DFT results

Formula & Space group & System & Method & Remark & Result \\
\hline
vacuum-separated HfO$_2$ (110) slab containing 6 cation planes and constructed from the tetragonal structure (space group P42/nmc) & - & Miller indices referred to a 3.6 × 3.6 × 5.2 Å cell, 1 HF adsorbed per 26 Å² surface cell on each side & one-shot HSE06 on r²SCAN+rVV10 orbitals and geometries & not checked against measurements; it may have no barrier to the lower form; the bare film was held to its symmetry; only metastable & mean HF uptake energy per molecule, relative to the adsorbate-free film (negative if downhill) -2.209 eV \\
bare Mo(110) & - & reaction C4H11OSi* + H2 → SiMe3(OMe) + H* at a full inhibitor layer of methoxytrimethylsilane (bound by SiMe3(OMe) → SiC4H11O* + ½ H2; 2.6 per nm²), 1.54 nm² cell & rev-vdW-DF2//r²SCAN+rVV10 & r2SCAN+rVV10 missed its lab check on layers' densities and losses & ΔE$_{rxn}$ (separated reactants → adsorbed products) -0.40 eV; overall energy change of reaction from isolated reactants to isolated products 0.34 eV; energy required to desorb the gaseous product 0.74 eV \\
a-InGaZnO$_4$ obtained at a quenching rate of 270 K ps⁻¹ & - & O atom (bonded to 1 In, 1 Ga and 1 Zn; 3.19 Å from the defect) at interstitial H (charge -1; as a hydroxyl; nearest metals Zn at 2.5 Å, Ga at 2.6 Å, Zn at 2.6 Å, Ga at 2.8 Å and In at 2.8 Å) & HSE06 on r²SCAN geometries & such values missed their lab check; a learned potential made the glass; it may ionize in a larger cell; metals trap two of the electrons, and in HSE06 such forms are almost never as stable as charge +1 & C_Q (e²qQ/h) of ¹⁷O 4.86 MHz \\
free pair of neutral oxygen and palladium atoms & - & lowest-lying electronic state obtained & scalar-relativistic r²SCAN & - & energy separation of the two lowest-lying electronic configurations found at an internuclear distance of 1.5 Å 0.16 eV; energy separation of the two lowest-lying electronic configurations found at an internuclear distance of 1.6 Å 0.15 eV \\
rock-salt magnesium monoxide & - & hydrogen interstitial defect, q = +1 & HSE06 & - & minimum hydrogen–oxygen separation r$_{min}$ 0.97 Å; H–O stretching force constant for the nearest O atom 45.2 eV/Å²; nearest-neighbor H–Mg distance (3 Mg atoms) 1.92 Å; force constant k of the H–Mg stretch (3 nearest Mg atoms) 3.9 eV/Å²; H–O distance (2nd to 4th nearest O atoms) 2.18 Å; bond-stretching force constant between hydrogen and each of its 2nd to 4th closest oxygen atoms -0.9 eV/Å² \\
gadolinium-doped wurtzite Ga$_{0.75}$Sc$_{0.25}$N (8.33% of cation sites) & - & zero pressure, one Ga$_{32}$Sc$_{12}$Gd$_4$N$_{48}$ SQS & r2SCAN & not checked against measurements & static k value perpendicular to the c-axis at fixed strain 11.10; static k value along c at fixed strain 14.05 \\
H interstitial in a TiN(001)/monoclinic HfO$_2$(010)/TiN(001) stack & - & 9.4×10¹³ defects/cm² in monoclinic HfO$_2$, 4.2 Å from the electrode's outermost atomic layer at interface 1 & LAK & one site in one model; includes another atom's leaving its site; includes a wider rearrangement of the stack; only one void was searched; not checked against measurements & defect formation energy, E$_F$ set by the metal electrode, μ from the total energy of the H$_2$ molecule -2.54 eV \\
clean Si(001)-2×1 with one Sn atom just underneath the site & - & reaction Si2H6(g) → Si2H5* + H* (dissociative adsorption) at the two atoms of one dimer (bare Si and bare Si), 2.36 nm² slab cell & transition-state theory on rev-vdW-DF2//r²SCAN+rVV10 & r2SCAN+rVV10 missed its lab check on barriers & log10(k/s⁻¹) from the adsorbed state at 800 °C 11.0; log10(k/s⁻¹) from the adsorbed state at 1000 °C 11.2 \\
4H-carborundum & No. 186 & silicon on the carbon site, 4H polytype, charge +1, spin 1/2, on the quasi-cubic site of C, about C1 symmetry, nucleus: Si with 4 Si at 2.16 to 2.22 Å, part of the defect and with the most spin & r²SCAN on HSE06 geometries & the isotropic part lacks core polarization & ²⁹Si isotropic hyperfine coupling constant -26.7 MHz; anisotropic part b of the silicon-29 hyperfine interaction (where A∥ = a + 2b) -38.7 MHz \\
amorphous-phase Nb$_2$O$_5$ & - & one Ar atom, diffusion bottleneck of a single cell, in an Nb6O6 ring, centered 2.04 Å from the closest atom of the guest-free glass, closest contact d(Ar–O) = 2.71 Å & transition-state theory on r²SCAN+rVV10 & not checked against measurements; a learned potential made the glass; bonds of the glass change; uncertain by an order of magnitude or more; a real film may be far more permeable & cell-specific log10 permeability (mol/(m s Pa), dilute gas, T = 25 °C) -29.2; cell-specific log10 permeability (mol/(m s Pa), dilute gas, T = 200 °C) -23.7; cell-specific log10 permeability (mol/(m s Pa), dilute gas, T = 400 °C) -20.9 \\
gaseous SnF(NH2)3⁻ & - & doublet, anion of: triamidofluorotin & ωB97X-D3(BJ) & - & zero point energy (ZPE) 2.079 eV \\
a-SiO$_2$ with a surface OH coverage of 4.1 per nm² & - & reaction O-H* + Ru(cymene)(chd) → O-Ru(chd)(cymene·H)* (Ru(cymene)(chd) = (1,3-cyclohexadiene)(p-cymene)ruthenium) at a full inhibitor layer of acetic acid (bound by AcOH + OH* → C2H3O2* + H2O; 3.4 per nm²), less one molecule per cell,, A = 1.45 nm², P = 10 Pa & transition-state theory on ωB97M-V//r²SCAN+rVV10 & not checked against measurements; an unconfirmed saddle; one patch of a glass that a learned potential made; the product can fall back, so it assumes a further step that takes 1 s; the slab has a lower form; with estimated vibrations & log₁₀ of the net reaction rate per surface site (s⁻¹) at 150 °C, side reactions ignored -19.0; log₁₀ of the net reaction rate per surface site (s⁻¹) at 250 °C, side reactions ignored -18.4; log₁₀ of the net reaction rate per surface site (s⁻¹) at 350 °C, side reactions ignored -18.1 \\
reaction of adsorbed WOF$_4$ with adsorbed Si to form adsorbed WOF$_3$ and adsorbed SiF on the Si-terminated (112) surface of WSi$_2$ in the tetragonal structure & - & - & rev-vdW-DF2 & - & breaking W-F bond distance at the TS 2.06 Å; transition-state F–Si distance for the bond being formed 2.01 Å; magnitude of the TS imaginary frequency with the slab atoms held fixed 116 cm^-1; q$_{Bader}$(ads) at the TS -0.05 e; zero-point energy contribution to the forward activation barrier -0.02 eV \\
gaseous OF2 & - & name: oxygen difluoride & ωB97X-D3(BJ) & - & zero point energy (ZPE) 0.158 eV \\
one Ru atom on free-standing monolayer 1H-MoS2 with one S vacancy in the upper face, at 2% biaxial tension & - & where it lands from below & r²SCAN+rVV10 & this method missed its lab check & z (mid-plane of the sheet = 0) -2.67 Å \\
rutile-type TiO$_2$ with 1 substitutional Sc on the Ti sublattice and 1 interstitial H per 16-formula-unit cell & - & lowest-energy configuration in the search, zero-stress geometry, symmetry P1, a ≤ b along the parent rutile axes & r²SCAN+rVV10 & not checked against measurements; the rutile cell can't hold a distortion that may lower it; functionals disagree on how polar it is; the cell is polar, so this may be a frozen ferroelectric's response; undoped rutile TiO2 comes out much too soft; includes local shifts around the defects & formal-charge ionic polarization 5.3 μC/cm² \\
Si vacancy (V_Si) near the interface of a coherent Si$_{0.5}$Ge$_{0.5}$ film on Si(001) & - & distance into Si$_{0.5}$Ge$_{0.5}$ from interface 1: 3.5 Å, first coordination shell of 2 Ge and 2 Si & TASK & one site in one model; shallow levels aren't counted & most stable defect charge state with the Fermi energy at the valence-band maximum of Si$_{0.5}$Ge$_{0.5}$ 0.00 e; stable charge state at the CBM of Si$_{0.5}$Ge$_{0.5}$ -2 e \\
pre-reaction complex of the gas-phase insertion WOCl$_4$ + SiH$_2$ → WO(SiH$_2$Cl)Cl$_3$ & - & spin singlet & ωB97M-V//ωB97X-D3(BJ) & not checked against measurements & ΔH_298 with respect to the isolated reactants -82.7 kJ mol⁻¹ \\
slab model of the orthorhombic Pca21 ZrO$_2$ (101) surface (free-standing, 8 cation layers) & - & bulk P along [001], 2 surface oxygen per face per 37 Å² cell replaced, each by 2 fluorine atoms & r²SCAN+rVV10 & not checked against measurements & bulk energy of the parent phase with respect to monoclinic P21/c bulk 34.8 meV per cation \\
gaseous SeH(SMe)⁺ & - & doublet, cation of: hydrido(methanethiolato)selenium & ωB97X-D3(BJ) & - & Hirshfeld charge q(Se) 0.38 e; Hirshfeld charge of the monatomic H ligand on the Se center 0.12 e; Hirshfeld charge on the methanethiolato ligand 0.50 e; Hirshfeld N$_α$ − N$_β$ for the Se atom 0.46; Hirshfeld spin population on the terminal H atom bonded to the central Se 0.01; Hirshfeld spin population on the methanethiolato ligand 0.53 \\
reaction [MgCl(H$_2$O)$_5$]⁺(aq) ⇌ [MgCl(OH)(H$_2$O)$_4$](aq) + H⁺(aq) & - & - & r²SCAN-D4/SMD//B3LYP-D4 with 12 explicit outer waters & the same calculation in ωB97M-V/SMD missed its lab check; the method's mean absolute error on like measurements is 2.6 log units & dissociation constant (pKa, 25 °C) 8.1 \\
Co & Fm-3m & free-standing 0.52 nm thick (100) film, 3 atomic layers, 300 K, current along [011] & RPBE on rescaled PBEsol geometries & not checked against measurements & ballistic conductance per unit width G/W 11.2 G₀/nm; ballistic Landauer conductance per cross-sectional area G/A 1.63 ×10¹⁵ S/m²; ballistic G/A as a fraction of the bulk value 1.02; relative conductivity σ/σ$_{bulk}$ (constant-τ approximation, same τ for both) 1.10; majority-spin fraction of the ballistic conductance 37 % \\
pristine (100) surface of TiN & - & reaction Mo(NtBu)2(NMe2)2 → Mo(NtBu)2(NMe2)* + NMe2* (Mo(NtBu)2(NMe2)2 = bis(tert-butylimido)bis(dimethylamido)molybdenum) at a full inhibitor layer of aniline (bound by aniline → C6H6N* + ½ H2; 4.5 per nm²), less one molecule per cell,, A = 1.78 nm², P = 10 Pa & transition-state theory on rev-vdW-DF2//r²SCAN+rVV10 & not checked against measurements; a higher saddle may lie on the way; from a constrained structure, not a true saddle; the inhibitors move aside, over an unknown barrier; with estimated vibrations & decadic logarithm of the rate coefficient in s⁻¹ for reaction out of the adsorbed state at 250 °C -22.7 \\
the aqueous cleavage of the Ge-H bond of Ge(GeH3)2F-H (a cluster model of germanium) by water & - & 3 further explicit waters, in pure water, associative path & ωB97M-V/C-PCM//B3LYP-D4 & this method missed its lab check & free energy of the pre-reaction complex with respect to the isolated reactants at 25 °C 22.1 kJ mol⁻¹; free energy ΔG of the reaction intermediate referenced to infinitely separated reactants (adduct, 25 °C) 16.3 kJ mol⁻¹; G$_{rel}$ of TS2 (Ge-H scission, 4 H transfers, T = 25 °C, isolated reactants as zero) 148.2 kJ mol⁻¹; Gibbs energy ΔG of the post-reactive complex relative to the reactants at infinite separation (25 °C) 9.2 kJ mol⁻¹ \\
copper & No. 225 & O_i–S_Cu defect pair, 108-site supercell, pair distance 3.19 Å, no shared host neighbors, O coordinated to 6 Cu & r2SCAN & not checked against measurements & binding energy (positive for attraction) 0.249 eV \\
gaseous HfCpH3 & - & name: (cyclopentadienyl)trihydridohafnium & r²SCAN-D4//ωB97X-D3(BJ) & not checked against measurements & IP_vert 9.31 eV; adiabatic IP (cation undergoes rearrangement) 7.83 eV; vertical electron affinity EA_v 0.25 eV; adiabatic electron affinity 0.46 eV; anion vertical detachment energy 0.68 eV \\
vapor-phase conversion of PtF₆ and AlCl₃ into PtClF₅ and AlCl₂F by exchange of ligands & - & - & PBE0-D3(BJ)//ωB97X-D3(BJ) & not checked against measurements; strong spin-orbit coupling is left out & enthalpy of reaction at 298 K -100.5 kJ mol⁻¹ \\
(Fe_Ti–V_O) defect associate at the 180° domain wall lying in the (100) plane of tetragonal PbTiO$_3$ & - & a and b lattice-matched to SrTiO$_3$, defect complex of charge +1 at fractional coordinates (0.5, 0.5, 0.5) and (0.5, 0, 0.5) of the nonpolar parent phase, one per 65 Å² of wall, flat-wall motion imposed & PBEsol on r²SCAN+rVV10 geometries & not checked against measurements & ΔE‡ for motion of the undefected domain wall, same area of wall 0.317 eV \\
zinc-blende Si$_{0.5}$Ge$_{0.5}$ & - & complex of a silicon vacancy and a carbon dopant on a silicon site, an ordered alloy, charge -1, spin 1/2, about Cs symmetry, nucleus: Si with 4 Ge at 2.40 to 2.45 Å, 4.33 Å from the atom with the most spin, mean of 2 alike & HSE06 & the ground state is unsure; may be spin-contaminated; the isotropic part lacks core polarization & ²⁹Si isotropic hyperfine coupling constant -28.7 MHz; anisotropic part b of the silicon-29 hyperfine interaction (where A∥ = a + 2b) -4.71 MHz \\
β-Si3N4 & P63/m & Fe on Si's site, charge +1, spin 5/2, about Cs symmetry, nucleus: N with 2 Si at 1.70 to 1.72 Å and 1 Fe at 1.84 Å, 1.84 Å from the atom with the most spin, mean of 2 alike & PBEsol on HSE06 geometries & a state with opposed spins is lower; not HSE06's ground state; not a gapped ground state in this method & isotropic part of the nitrogen-14 hyperfine tensor 3.36 MHz; b(¹⁴N) in A∥ = a + 2b 1.03 MHz; C$_Q$(¹⁴N) -0.65 MHz; Voronoi atomic spin population ρ 0.194 electrons \\
one Mo atom on suspended graphene with a V2 defect whose 4 dangling-bond atoms are exchanged alternately for N and O & - & as adsorbed & r²SCAN+rVV10 & - & Q$_B$(Mo) 1.40 e; shortest Mo–N interatomic distance 2.03 Å; shortest Mo–O interatomic distance 2.06 Å \\
bare Ru(0001) & - & reaction Ru(chd)(CO)3 → C9H7O3Ru* + H* (by C-H scission; Ru(chd)(CO)3 = tricarbonyl(1,3-cyclohexadiene)ruthenium) at a full inhibitor layer of butanethiol (bound by BuSH → C4H9S* + ½ H2; 5.7 per nm²), 1.57 nm² cell, gas at 10 Pa & transition-state theory on r²SCAN+rVV10 & not checked against measurements; from a constrained structure, not a true saddle; the final products' energy is unknown; with estimated vibrations & log₁₀ of the net reaction rate per surface site (s⁻¹) at 150 °C, side reactions ignored -65.2; log₁₀ of the net reaction rate per surface site (s⁻¹) at 250 °C, side reactions ignored -53.5; log₁₀ of the net reaction rate per surface site (s⁻¹) at 350 °C, side reactions ignored -45.5 \\